First-principles data

Crystal  System  Theory  Remark  Harmonic wavenumber [cm-1]
low-cristobalite SiO2(101) (single-silanol coverage: 4.9 nm⁻²)  gain peak (mostly the antisymmetric deformation of CH3 bonded to Hf) in the infrared difference spectrum (after less before, reacting groups only, field normal to the surface, 20 cm-1 line width) of the step O-H* + HfCp2Me2 → O-Hf(C5H5)2Me* + CH4, 1.6 nm² cell  r2SCAN+rVV10  such values missed their lab check in r2SCAN+rVV10; the product may have lower forms  1454